Relaxed structures from a DFT study of Fe on Si's site at the Si core of the basal 30° Shockley partial in SiC (P63mc)

They can include metastable forms and reference structures, such as a clean host or a free molecule. Learned potentials proposed many of the starting structures, and made any amorphous part.

The defect in the perfect supercell (C448FeSi447, charge +1, net moment 3 μB), relaxed in r2SCAN:
896
Lattice="18.6574 -20.1532 -1.5388 18.6574 20.1532 1.5388 0 0 12.3107" pbc="T T T"
Si 17.765 -17.629 0.009
C 17.768 -15.738 0.004
Si 15.99 -15.112 0.003
Si 21.322 -15.113 0.002
C 15.992 -13.226 0.002
C 21.322 -13.227 0.002
Si 14.214 -12.594 0.002
Si 19.546 -12.594 0.002
Si 24.877 -12.595 0.001
C 14.215 -10.701 0.001
C 19.546 -10.701 0.001
C 24.877 -10.702 0.001
Si 10.662 -10.078 -0.001
Si 15.992 -10.076 0.001
Si 21.323 -10.077 0.001
Si 26.654 -10.078 0
C 10.661 -8.189 -0.001
C 15.992 -8.189 0
C 21.323 -8.189 0.001
C 26.654 -8.189 0
Si 7.11 -7.562 -0.003
Si 12.439 -7.558 -0.001
Si 17.769 -7.557 0.001
Si 23.1 -7.558 0.001
Si 28.43 -7.559 0
C 7.108 -5.665 -0.003
C 12.438 -5.663 -0.001
C 17.769 -5.663 0
C 23.1 -5.663 0.001
C 28.432 -5.663 0.001
Si 5.335 -5.047 -0.007
Si 10.662 -5.04 -0.001
Si 15.992 -5.039 0
Si 21.323 -5.039 0
Si 26.653 -5.04 0.001
Si 31.983 -5.041 0
C 5.332 -3.155 -0.005
C 10.66 -3.151 -0.001
C 15.992 -3.151 0
C 21.323 -3.151 0
C 26.654 -3.151 0.001
C 31.986 -3.151 0.002
Si 3.561 -2.517 -0.033
Si 8.886 -2.519 -0.002
Si 14.215 -2.52 -0.001
Si 19.546 -2.52 0
Si 24.876 -2.52 0.001
Si 30.205 -2.519 0.002
C 3.551 -0.629 0.002
C 8.883 -0.625 -0.001
C 14.215 -0.625 -0.001
C 19.546 -0.626 0
C 24.877 -0.626 0.001
C 30.208 -0.625 0.002
C 35.534 -0.625 0.007
Si 5.335 0.001 0
Si 10.663 -0.001 -0.001
Si 15.992 -0.002 -0.001
Si 21.323 -0.002 0
Si 26.652 -0.001 0.001
Si 31.98 0.002 0.003
Si 20.432 -17.628 1.547
C 15.103 -15.737 1.543
C 20.434 -15.738 1.542
Si 18.656 -15.112 1.543
C 13.326 -13.226 1.54
C 18.657 -13.226 1.541
C 23.988 -13.227 1.54
Si 16.88 -12.593 1.541
Si 22.211 -12.595 1.54
C 11.55 -10.701 1.538
C 16.881 -10.7 1.54
C 22.212 -10.701 1.54
Si 13.327 -10.077 1.539
Si 18.657 -10.076 1.54
Si 23.988 -10.077 1.54
C 7.996 -8.19 1.537
C 13.326 -8.189 1.539
C 18.658 -8.189 1.54
C 23.989 -8.189 1.539
C 29.32 -8.189 1.539
Si 9.774 -7.559 1.537
Si 15.104 -7.557 1.539
Si 20.435 -7.557 1.54
Si 25.765 -7.558 1.539
C 9.772 -5.663 1.537
C 15.103 -5.663 1.539
C 20.435 -5.663 1.539
C 25.766 -5.663 1.54
C 31.098 -5.663 1.539
Si 7.997 -5.041 1.536
Si 13.327 -5.039 1.538
Si 18.657 -5.039 1.539
Si 23.988 -5.04 1.539
Si 29.318 -5.04 1.539
C 7.993 -3.152 1.536
C 13.326 -3.151 1.538
C 18.657 -3.151 1.539
C 23.989 -3.151 1.539
C 29.32 -3.151 1.54
Si 6.22 -2.518 1.534
Si 11.55 -2.52 1.538
Si 16.881 -2.52 1.538
Si 22.211 -2.52 1.539
Si 27.541 -2.52 1.54
Si 32.865 -2.517 1.541
C 6.217 -0.626 1.539
C 11.549 -0.625 1.538
C 16.88 -0.625 1.538
C 22.211 -0.626 1.539
C 27.542 -0.625 1.54
C 32.872 -0.623 1.543
Si 2.68 -0.003 1.548
Si 7.999 0 1.538
Si 13.327 -0.001 1.538
Si 18.657 -0.002 1.539
Si 23.988 -0.002 1.539
Si 29.317 0 1.541
Si 34.641 0.011 1.545
C 2.66 1.884 1.544
C 7.995 1.887 1.539
C 13.326 1.887 1.538
C 18.657 1.887 1.538
C 23.988 1.886 1.539
C 29.318 1.888 1.541
C 34.647 1.892 1.544
Si 4.445 2.519 1.541
Si 9.774 2.519 1.539
Si 15.104 2.518 1.538
Si 20.434 2.517 1.538
Si 25.764 2.518 1.54
Si 31.093 2.521 1.542
C 4.44 4.412 1.54
C 9.772 4.413 1.539
C 15.103 4.413 1.538
C 20.434 4.412 1.538
C 25.765 4.412 1.539
C 31.095 4.414 1.541
Si 7.997 5.038 1.539
Si 13.327 5.036 1.538
Si 18.657 5.034 1.538
Si 23.988 5.034 1.538
Si 29.317 5.038 1.54
C 7.996 6.926 1.539
C 13.327 6.925 1.538
C 18.657 6.924 1.537
C 23.988 6.924 1.538
C 29.319 6.926 1.54
Si 11.55 7.556 1.539
Si 16.88 7.553 1.537
Si 22.212 7.552 1.537
Si 27.542 7.556 1.538
C 16.88 9.449 1.537
C 22.212 9.448 1.536
C 11.55 9.451 1.539
C 27.542 9.451 1.537
Si 13.326 10.074 1.538
Si 18.657 10.066 1.536
Si 23.99 10.069 1.535
C 13.328 11.964 1.538
C 18.658 11.958 1.534
C 23.99 11.959 1.534
Si 15.103 12.591 1.537
Si 20.439 12.574 1.529
C 15.107 14.49 1.538
C 20.441 14.468 1.523
Si 18.669 15.071 1.527
C 18.668 16.953 1.496
Si 18.638 -20.129 1.576
C 18.65 -18.25 1.555
C 0.867 -0.586 1.586
Si 16.876 17.642 1.555
C 21.352 16.957 3.047
Si 17.762 -17.621 3.092
C 17.767 -15.732 3.084
Si 15.989 -15.11 3.082
Si 21.323 -15.112 3.081
C 15.991 -13.224 3.08
C 21.323 -13.226 3.08
Si 14.214 -12.594 3.079
Si 19.546 -12.593 3.08
Si 24.877 -12.595 3.079
C 14.215 -10.7 3.078
C 19.546 -10.701 3.079
C 24.877 -10.701 3.078
Si 10.662 -10.078 3.077
Si 15.992 -10.076 3.079
Si 21.323 -10.076 3.079
Si 26.654 -10.078 3.078
C 10.661 -8.189 3.076
C 15.992 -8.188 3.078
C 21.323 -8.189 3.078
C 26.654 -8.189 3.078
Si 7.109 -7.561 3.075
Si 12.439 -7.558 3.077
Si 17.769 -7.557 3.078
Si 23.1 -7.558 3.078
Si 28.43 -7.558 3.078
C 7.106 -5.664 3.074
C 12.437 -5.663 3.077
C 17.769 -5.663 3.078
C 23.1 -5.663 3.078
C 28.432 -5.663 3.078
Si 5.33 -5.046 3.073
Si 10.662 -5.04 3.076
Si 15.992 -5.039 3.078
Si 21.323 -5.04 3.078
Si 26.653 -5.04 3.078
Si 31.983 -5.04 3.078
C 5.32 -3.154 3.067
C 10.659 -3.151 3.076
C 15.992 -3.151 3.077
C 21.323 -3.151 3.078
C 26.654 -3.151 3.079
C 31.985 -3.149 3.08
Si 3.544 -2.509 3.088
Si 8.885 -2.519 3.075
Si 14.216 -2.52 3.077
Si 19.546 -2.52 3.078
Si 24.876 -2.52 3.078
Si 30.204 -2.518 3.079
C 3.553 -0.624 3.084
C 8.883 -0.625 3.077
C 14.215 -0.625 3.077
C 19.546 -0.626 3.078
C 24.877 -0.626 3.078
C 30.207 -0.624 3.08
C 35.527 -0.609 3.089
Si 5.337 0.002 3.079
Si 10.663 -0.001 3.077
Si 15.992 -0.002 3.077
Si 21.323 -0.002 3.078
Si 26.652 -0.001 3.079
Si 31.979 0.003 3.082
C 5.33 1.887 3.079
C 10.661 1.887 3.077
C 15.992 1.887 3.077
C 21.323 1.886 3.077
C 26.653 1.887 3.079
C 31.983 1.89 3.081
Si 7.11 2.52 3.078
Si 12.439 2.518 3.077
Si 17.769 2.517 3.077
Si 23.099 2.517 3.078
Si 28.429 2.519 3.08
Si 33.756 2.525 3.084
C 7.107 4.413 3.078
C 12.438 4.413 3.077
C 17.769 4.412 3.077
C 23.1 4.412 3.077
C 28.43 4.413 3.079
Si 5.331 5.039 3.079
Si 10.662 5.037 3.078
Si 15.992 5.035 3.077
Si 21.323 5.034 3.077
Si 26.653 5.036 3.078
Si 31.982 5.04 3.08
C 10.662 6.926 3.078
C 15.992 6.925 3.077
C 21.323 6.924 3.076
C 26.654 6.925 3.077
Si 8.885 7.557 3.078
Si 14.215 7.555 3.077
Si 19.546 7.551 3.076
Si 24.877 7.554 3.076
Si 30.206 7.558 3.078
C 19.546 9.448 3.075
C 24.877 9.45 3.075
C 8.885 9.452 3.078
C 14.215 9.451 3.077
Si 10.662 10.075 3.078
Si 15.991 10.071 3.076
Si 21.324 10.066 3.075
Si 26.654 10.073 3.076
C 15.993 11.963 3.076
C 21.325 11.957 3.073
Si 12.438 12.594 3.077
Si 17.768 12.583 3.073
Si 23.104 12.581 3.073
C 17.772 14.485 3.068
C 23.106 14.479 3.071
Si 15.991 15.111 3.076
Si 21.324 15.072 3.06
C 15.993 17.004 3.083
Fe 19.548 17.64 3.069
Si 18.652 -20.142 4.633
C 18.655 -18.259 4.626
Si 20.433 -17.628 4.622
C 15.102 -15.736 4.621
C 20.433 -15.737 4.62
Si 18.657 -15.11 4.622
C 13.326 -13.226 4.618
C 18.657 -13.224 4.62
C 23.988 -13.227 4.618
Si 16.88 -12.593 4.619
Si 22.212 -12.594 4.618
C 11.55 -10.701 4.616
C 16.88 -10.7 4.618
C 22.212 -10.701 4.618
Si 13.327 -10.077 4.617
Si 18.657 -10.076 4.618
Si 23.988 -10.077 4.617
C 7.996 -8.19 4.614
C 13.326 -8.189 4.616
C 18.658 -8.188 4.617
C 23.989 -8.189 4.617
C 29.32 -8.189 4.617
Si 9.774 -7.559 4.615
Si 15.104 -7.557 4.617
Si 20.435 -7.557 4.617
Si 25.765 -7.558 4.617
C 9.772 -5.663 4.614
C 15.103 -5.663 4.616
C 20.435 -5.663 4.617
C 25.766 -5.663 4.617
C 31.098 -5.662 4.616
Si 7.997 -5.041 4.614
Si 13.327 -5.039 4.616
Si 18.657 -5.039 4.617
Si 23.988 -5.04 4.617
Si 29.318 -5.04 4.617
C 7.991 -3.152 4.611
C 13.326 -3.151 4.615
C 18.657 -3.151 4.617
C 23.989 -3.151 4.617
C 29.32 -3.151 4.618
Si 6.218 -2.518 4.615
Si 11.55 -2.52 4.615
Si 16.881 -2.52 4.616
Si 22.211 -2.52 4.617
Si 27.541 -2.52 4.618
Si 32.865 -2.514 4.619
C 0.887 -0.609 4.634
C 6.218 -0.626 4.617
C 11.549 -0.625 4.615
C 16.88 -0.625 4.616
C 22.211 -0.626 4.617
C 27.542 -0.625 4.618
C 32.869 -0.622 4.622
Si 2.667 0.011 4.625
Si 7.999 0 4.616
Si 13.327 -0.001 4.616
Si 18.657 -0.002 4.616
Si 23.988 -0.002 4.617
Si 29.316 0 4.619
Si 34.638 0.011 4.63
C 2.665 1.892 4.621
C 7.995 1.887 4.617
C 13.326 1.887 4.616
C 18.657 1.887 4.616
C 23.988 1.886 4.617
C 29.318 1.888 4.619
C 34.645 1.895 4.625
Si 4.444 2.523 4.619
Si 9.774 2.519 4.616
Si 15.104 2.518 4.616
Si 20.434 2.517 4.616
Si 25.764 2.518 4.617
Si 31.093 2.521 4.62
C 4.442 4.415 4.618
C 9.773 4.413 4.617
C 15.103 4.413 4.616
C 20.434 4.412 4.616
C 25.765 4.412 4.617
C 31.095 4.414 4.619
Si 7.997 5.038 4.617
Si 13.327 5.036 4.616
Si 18.657 5.034 4.616
Si 23.988 5.035 4.616
Si 29.317 5.038 4.618
C 7.996 6.926 4.617
C 13.327 6.926 4.616
C 18.657 6.924 4.615
C 23.988 6.924 4.615
C 29.319 6.926 4.617
Si 11.55 7.557 4.616
Si 16.88 7.554 4.615
Si 22.212 7.552 4.615
Si 27.542 7.556 4.616
C 22.212 9.448 4.614
C 11.551 9.452 4.617
C 16.881 9.451 4.615
C 27.542 9.451 4.615
Si 13.327 10.074 4.616
Si 18.658 10.068 4.614
Si 23.99 10.069 4.615
C 13.328 11.965 4.616
C 18.659 11.962 4.612
C 23.989 11.96 4.614
Si 15.103 12.593 4.614
Si 20.437 12.583 4.613
C 15.106 14.492 4.614
C 20.439 14.485 4.608
Si 18.669 15.098 4.594
Si 16.856 17.663 4.617
C 18.638 17.02 4.654
Si 17.771 12.592 6.149
C 17.774 14.501 6.146
Si 17.766 -17.628 6.164
C 17.768 -15.737 6.161
Si 15.99 -15.112 6.16
Si 21.323 -15.112 6.158
C 15.992 -13.225 6.158
C 21.323 -13.226 6.158
Si 14.214 -12.594 6.157
Si 19.546 -12.593 6.158
Si 24.877 -12.595 6.156
C 14.215 -10.701 6.156
C 19.546 -10.701 6.157
C 24.877 -10.701 6.156
Si 10.662 -10.078 6.155
Si 15.992 -10.076 6.157
Si 21.323 -10.076 6.157
Si 26.654 -10.078 6.156
C 10.661 -8.189 6.154
C 15.992 -8.188 6.156
C 21.323 -8.189 6.156
C 26.654 -8.189 6.156
Si 7.109 -7.56 6.153
Si 12.439 -7.558 6.155
Si 17.769 -7.557 6.156
Si 23.1 -7.558 6.156
Si 28.431 -7.558 6.156
C 7.107 -5.664 6.152
C 12.438 -5.663 6.154
C 17.769 -5.663 6.156
C 23.1 -5.663 6.156
C 28.432 -5.663 6.156
Si 5.333 -5.042 6.152
Si 10.662 -5.04 6.153
Si 15.992 -5.039 6.155
Si 21.323 -5.04 6.156
Si 26.654 -5.04 6.156
Si 31.984 -5.039 6.155
C 5.33 -3.152 6.151
C 10.659 -3.151 6.153
C 15.992 -3.151 6.155
C 21.323 -3.151 6.156
C 26.655 -3.151 6.157
C 31.987 -3.15 6.158
Si 3.56 -2.517 6.156
Si 8.885 -2.519 6.152
Si 14.215 -2.52 6.154
Si 19.546 -2.52 6.155
Si 24.876 -2.52 6.156
Si 30.206 -2.518 6.157
C 3.554 -0.623 6.157
C 8.884 -0.625 6.154
C 14.214 -0.625 6.155
C 19.546 -0.626 6.155
C 24.877 -0.626 6.156
C 30.206 -0.625 6.158
C 35.537 -0.62 6.162
Si 5.333 0.002 6.156
Si 10.663 -0.001 6.154
Si 15.992 -0.002 6.155
Si 21.323 -0.002 6.155
Si 26.652 -0.001 6.157
Si 31.979 0.002 6.161
C 5.33 1.888 6.157
C 10.661 1.887 6.155
C 15.992 1.887 6.155
C 21.323 1.886 6.155
C 26.653 1.887 6.157
C 31.982 1.889 6.16
Si 7.109 2.521 6.156
Si 12.439 2.518 6.155
Si 17.769 2.517 6.155
Si 23.099 2.517 6.155
Si 28.429 2.519 6.157
Si 33.756 2.525 6.163
C 7.107 4.414 6.156
C 12.438 4.413 6.155
C 17.768 4.412 6.154
C 23.1 4.412 6.155
C 28.43 4.413 6.157
Si 5.332 5.04 6.157
Si 10.662 5.037 6.155
Si 15.992 5.035 6.154
Si 21.323 5.034 6.154
Si 26.653 5.036 6.156
Si 31.982 5.04 6.159
C 10.662 6.926 6.155
C 15.992 6.925 6.154
C 21.323 6.924 6.154
C 26.654 6.925 6.155
Si 8.885 7.557 6.156
Si 14.215 7.556 6.155
Si 19.546 7.553 6.154
Si 24.877 7.554 6.154
Si 30.206 7.558 6.156
C 24.877 9.45 6.154
C 8.885 9.452 6.156
C 14.216 9.453 6.154
C 19.547 9.45 6.153
Si 10.662 10.075 6.155
Si 15.993 10.073 6.154
Si 21.324 10.069 6.153
Si 26.654 10.073 6.154
C 15.995 11.967 6.152
C 21.324 11.962 6.152
Si 12.438 12.595 6.155
Si 23.101 12.59 6.152
C 23.098 14.489 6.151
Si 15.991 15.116 6.151
Si 21.325 15.11 6.152
C 15.993 17.006 6.159
C 21.319 17.004 6.154
Si 19.559 17.663 6.176
Si 18.655 -20.15 7.699
C 18.657 -18.265 7.701
Si 20.434 -17.631 7.697
C 15.103 -15.739 7.698
C 20.434 -15.739 7.697
Si 18.657 -15.113 7.699
C 13.327 -13.227 7.696
C 18.657 -13.227 7.697
C 23.988 -13.227 7.695
Si 16.88 -12.594 7.697
Si 22.212 -12.595 7.696
C 11.55 -10.701 7.694
C 16.881 -10.701 7.695
C 22.212 -10.701 7.696
Si 13.327 -10.077 7.694
Si 18.658 -10.076 7.696
Si 23.989 -10.077 7.695
C 7.997 -8.19 7.691
C 13.327 -8.189 7.694
C 18.658 -8.189 7.695
C 23.989 -8.189 7.695
C 29.32 -8.189 7.694
Si 9.774 -7.559 7.693
Si 15.104 -7.557 7.694
Si 20.435 -7.557 7.695
Si 25.765 -7.558 7.695
C 9.773 -5.664 7.692
C 15.103 -5.663 7.694
C 20.434 -5.663 7.695
C 25.766 -5.664 7.695
C 31.099 -5.663 7.694
Si 7.999 -5.041 7.691
Si 13.327 -5.04 7.693
Si 18.657 -5.039 7.694
Si 23.988 -5.04 7.695
Si 29.319 -5.04 7.695
C 7.997 -3.152 7.691
C 13.325 -3.151 7.693
C 18.657 -3.151 7.694
C 23.989 -3.151 7.695
C 29.322 -3.151 7.697
Si 6.224 -2.519 7.69
Si 11.55 -2.52 7.692
Si 16.881 -2.52 7.694
Si 22.211 -2.52 7.694
Si 27.542 -2.52 7.696
Si 32.872 -2.517 7.697
C 0.889 -0.623 7.702
C 6.219 -0.625 7.693
C 11.549 -0.625 7.693
C 16.88 -0.625 7.694
C 22.211 -0.626 7.694
C 27.542 -0.626 7.696
C 32.872 -0.624 7.698
Si 2.667 0.004 7.697
Si 7.998 0 7.693
Si 13.327 -0.002 7.694
Si 18.657 -0.002 7.694
Si 23.988 -0.002 7.695
Si 29.316 0 7.697
Si 34.645 0.004 7.7
C 2.665 1.889 7.697
C 7.996 1.888 7.694
C 13.326 1.887 7.694
C 18.657 1.887 7.694
C 23.988 1.886 7.694
C 29.318 1.888 7.697
C 34.648 1.89 7.7
Si 4.444 2.522 7.696
Si 9.774 2.519 7.694
Si 15.104 2.518 7.694
Si 20.434 2.517 7.694
Si 25.764 2.518 7.695
Si 31.092 2.521 7.698
C 4.442 4.414 7.696
C 9.773 4.413 7.694
C 15.103 4.413 7.693
C 20.434 4.412 7.693
C 25.765 4.412 7.695
C 31.095 4.414 7.697
Si 7.997 5.038 7.695
Si 13.327 5.037 7.694
Si 18.657 5.034 7.693
Si 23.988 5.035 7.694
Si 29.317 5.038 7.696
C 7.996 6.926 7.695
C 13.327 6.926 7.693
C 18.657 6.925 7.692
C 23.988 6.924 7.693
C 29.319 6.926 7.695
Si 11.55 7.557 7.694
Si 16.881 7.555 7.693
Si 22.212 7.553 7.692
Si 27.542 7.556 7.694
C 22.212 9.45 7.691
C 11.551 9.452 7.694
C 16.881 9.452 7.692
C 27.542 9.451 7.693
Si 13.327 10.075 7.694
Si 18.658 10.072 7.69
Si 23.99 10.072 7.692
C 13.329 11.965 7.693
C 18.659 11.966 7.689
C 23.989 11.963 7.691
Si 15.104 12.594 7.692
Si 20.436 12.591 7.69
C 15.108 14.492 7.691
C 20.436 14.49 7.688
Si 18.662 15.115 7.69
C 18.657 17.006 7.696
Si 16.879 17.641 7.699
Si 17.766 -17.633 9.237
C 17.769 -15.741 9.238
Si 15.99 -15.113 9.237
Si 21.323 -15.114 9.235
C 15.992 -13.227 9.235
C 21.323 -13.227 9.235
Si 14.215 -12.595 9.235
Si 19.546 -12.594 9.236
Si 24.877 -12.596 9.234
C 14.215 -10.701 9.234
C 19.546 -10.701 9.235
C 24.877 -10.702 9.234
Si 10.662 -10.078 9.232
Si 15.992 -10.076 9.234
Si 21.323 -10.077 9.234
Si 26.654 -10.078 9.234
C 10.661 -8.189 9.232
C 15.992 -8.189 9.233
C 21.323 -8.189 9.234
C 26.655 -8.189 9.233
Si 7.11 -7.561 9.23
Si 12.439 -7.558 9.232
Si 17.769 -7.557 9.234
Si 23.1 -7.558 9.234
Si 28.431 -7.558 9.233
C 7.109 -5.665 9.229
C 12.438 -5.663 9.232
C 17.769 -5.663 9.233
C 23.1 -5.663 9.233
C 28.432 -5.663 9.234
Si 5.336 -5.043 9.227
Si 10.662 -5.04 9.231
Si 15.992 -5.039 9.233
Si 21.323 -5.039 9.233
Si 26.654 -5.04 9.234
Si 31.985 -5.04 9.234
C 5.334 -3.153 9.227
C 10.661 -3.151 9.232
C 15.991 -3.151 9.233
C 21.323 -3.151 9.233
C 26.655 -3.151 9.234
C 31.99 -3.151 9.237
Si 3.564 -2.519 9.219
Si 8.887 -2.519 9.23
Si 14.215 -2.52 9.232
Si 19.546 -2.52 9.233
Si 24.876 -2.52 9.234
Si 30.207 -2.519 9.236
C 3.554 -0.626 9.234
C 8.884 -0.625 9.232
C 14.214 -0.625 9.232
C 19.546 -0.626 9.233
C 24.877 -0.626 9.234
C 30.208 -0.625 9.236
C 35.538 -0.624 9.238
Si 5.333 0.002 9.232
Si 10.663 -0.001 9.232
Si 15.992 -0.002 9.232
Si 21.323 -0.002 9.233
Si 26.652 -0.001 9.234
Si 31.981 0.001 9.236
C 5.33 1.888 9.234
C 10.661 1.887 9.233
C 15.992 1.887 9.232
C 21.323 1.886 9.233
C 26.653 1.887 9.234
C 31.983 1.888 9.237
Si 7.109 2.52 9.233
Si 12.439 2.518 9.232
Si 17.769 2.517 9.232
Si 23.099 2.517 9.233
Si 28.428 2.519 9.235
Si 33.758 2.522 9.238
C 7.107 4.413 9.233
C 12.438 4.413 9.232
C 17.768 4.412 9.232
C 23.099 4.412 9.233
C 28.43 4.413 9.235
Si 5.332 5.039 9.234
Si 10.662 5.037 9.233
Si 15.992 5.035 9.232
Si 21.322 5.034 9.232
Si 26.653 5.036 9.233
Si 31.982 5.039 9.236
C 10.662 6.926 9.233
C 15.992 6.925 9.232
C 21.323 6.924 9.231
C 26.654 6.925 9.233
Si 8.885 7.557 9.233
Si 14.215 7.555 9.232
Si 19.546 7.553 9.23
Si 24.877 7.554 9.232
Si 30.207 7.557 9.234
C 24.877 9.45 9.23
C 8.885 9.452 9.233
C 14.216 9.452 9.232
C 19.547 9.45 9.229
Si 10.662 10.075 9.233
Si 15.992 10.073 9.231
Si 21.324 10.07 9.229
Si 26.654 10.073 9.231
C 15.993 11.965 9.23
C 21.324 11.962 9.227
Si 12.439 12.594 9.232
Si 17.769 12.592 9.228
Si 23.102 12.591 9.229
C 17.771 14.491 9.226
C 23.101 14.488 9.228
Si 15.993 15.114 9.232
Si 21.327 15.11 9.227
C 15.995 17.004 9.236
C 21.325 17.002 9.227
Si 19.553 17.639 9.233
C 18.658 -18.271 10.782
Si 20.435 -17.633 10.774
C 15.103 -15.738 10.775
C 20.433 -15.742 10.775
Si 18.657 -15.113 10.776
C 13.326 -13.226 10.773
C 18.657 -13.227 10.774
C 23.988 -13.228 10.773
Si 16.88 -12.594 10.774
Si 22.212 -12.595 10.774
C 11.55 -10.701 10.772
C 16.881 -10.701 10.773
C 22.212 -10.702 10.773
Si 13.327 -10.077 10.772
Si 18.658 -10.076 10.773
Si 23.988 -10.077 10.773
C 7.997 -8.19 10.769
C 13.326 -8.189 10.772
C 18.658 -8.189 10.773
C 23.989 -8.189 10.773
C 29.32 -8.189 10.772
Si 9.774 -7.559 10.77
Si 15.104 -7.557 10.772
Si 20.435 -7.557 10.773
Si 25.765 -7.558 10.772
C 9.773 -5.664 10.77
C 15.103 -5.663 10.772
C 20.434 -5.663 10.772
C 25.766 -5.664 10.772
C 31.098 -5.663 10.772
Si 7.999 -5.042 10.768
Si 13.327 -5.04 10.771
Si 18.657 -5.039 10.772
Si 23.988 -5.04 10.772
Si 29.318 -5.04 10.773
C 7.996 -3.152 10.77
C 13.326 -3.151 10.771
C 18.657 -3.151 10.772
C 23.989 -3.151 10.772
C 29.321 -3.151 10.773
Si 6.224 -2.518 10.763
Si 11.55 -2.52 10.771
Si 16.881 -2.52 10.771
Si 22.211 -2.52 10.772
Si 27.541 -2.52 10.773
Si 32.872 -2.517 10.778
C 0.889 -0.63 10.779
C 6.218 -0.626 10.771
C 11.549 -0.625 10.771
C 16.88 -0.625 10.771
C 22.211 -0.626 10.772
C 27.542 -0.625 10.773
C 32.873 -0.625 10.776
Si 2.667 0.004 10.772
Si 7.998 0 10.771
Si 13.327 -0.002 10.771
Si 18.657 -0.002 10.771
Si 23.988 -0.002 10.772
Si 29.317 0 10.774
Si 34.644 0.002 10.773
C 2.665 1.887 10.775
C 7.995 1.887 10.772
C 13.326 1.887 10.771
C 18.657 1.887 10.771
C 23.988 1.886 10.772
C 29.318 1.888 10.774
C 34.649 1.888 10.777
Si 4.444 2.521 10.773
Si 9.774 2.519 10.772
Si 15.104 2.518 10.771
Si 20.434 2.517 10.771
Si 25.764 2.518 10.773
Si 31.093 2.521 10.775
C 4.442 4.413 10.773
C 9.773 4.413 10.772
C 15.103 4.413 10.771
C 20.434 4.412 10.771
C 25.765 4.412 10.772
C 31.095 4.414 10.774
Si 7.997 5.038 10.772
Si 13.327 5.036 10.771
Si 18.657 5.034 10.771
Si 23.988 5.035 10.771
Si 29.317 5.038 10.773
C 7.996 6.926 10.773
C 13.327 6.925 10.771
C 18.657 6.924 10.77
C 23.988 6.924 10.77
C 29.319 6.926 10.773
Si 11.55 7.556 10.772
Si 16.88 7.554 10.77
Si 22.212 7.552 10.769
Si 27.542 7.556 10.771
C 22.212 9.448 10.767
C 11.55 9.452 10.772
C 16.881 9.45 10.77
C 27.542 9.451 10.77
Si 13.327 10.074 10.771
Si 18.658 10.069 10.768
Si 23.99 10.071 10.768
C 13.328 11.964 10.771
C 18.659 11.96 10.765
C 23.99 11.961 10.767
Si 15.104 12.592 10.77
Si 20.436 12.587 10.765
C 15.107 14.49 10.771
C 20.436 14.486 10.764
Si 18.661 15.106 10.765
C 18.659 16.998 10.768
Si 16.883 17.637 10.773
Si 37.302 -0.005 12.307
C 5.329 1.886 12.312
C 10.661 1.887 12.31
C 15.992 1.887 12.31
C 21.323 1.886 12.31
C 26.653 1.887 12.312
C 31.983 1.889 12.314
Si 7.109 2.52 12.311
Si 12.439 2.518 12.31
Si 17.769 2.517 12.31
Si 23.099 2.517 12.311
Si 28.429 2.519 12.313
Si 33.757 2.523 12.314
C 7.107 4.413 12.311
C 12.438 4.413 12.31
C 17.769 4.412 12.31
C 23.1 4.412 12.31
C 28.43 4.413 12.312
Si 5.331 5.038 12.311
Si 10.662 5.037 12.311
Si 15.992 5.035 12.31
Si 21.323 5.034 12.31
Si 26.653 5.036 12.311
Si 31.982 5.039 12.313
C 10.662 6.926 12.311
C 15.992 6.925 12.309
C 21.323 6.924 12.309
C 26.654 6.925 12.31
Si 8.885 7.557 12.311
Si 14.215 7.555 12.31
Si 19.546 7.552 12.308
Si 24.877 7.553 12.309
Si 30.206 7.557 12.311
C 19.547 9.448 12.307
C 24.877 9.449 12.308
C 8.885 9.452 12.311
C 14.215 9.45 12.31
Si 10.662 10.075 12.311
Si 15.991 10.07 12.309
Si 21.325 10.066 12.305
Si 26.654 10.073 12.309
C 15.992 11.961 12.308
C 21.326 11.956 12.303
Si 12.438 12.594 12.31
Si 17.768 12.58 12.303
Si 23.103 12.587 12.305
C 17.769 14.477 12.299
C 23.103 14.485 12.304
Si 15.994 15.107 12.31
Si 21.33 15.101 12.298
C 16.005 16.999 12.316
C 21.332 16.995 12.294
Si 19.57 17.635 12.291
